First-principles data

We ran MACE-MPA-0 (machine-learned potential) on NaLi₂CrO₄ (sodium lithium chromium oxide) (I4̄2m) (at p = 2.5 GPa) and found that its volume is 11.2 Å³ per atom.
When ordered SrAgP₀.₅Sb₀.₅ (P6̄m2) is calculated with PET-OMAD-S (machine-learned potential), the volume is 25.1 Å³ per atom.
We ran r2SCAN on KZnInCl₆ (potassium zinc indium chloride) (P312) and found that its bulk modulus K is 21 GPa.
We ran LDA on AgCuIn (P-6m2) (at 3 GPa) and found that its density of electronic states g(E) within roughly 0.4 eV on either side of the Fermi level is 0.234 states/eV per atom.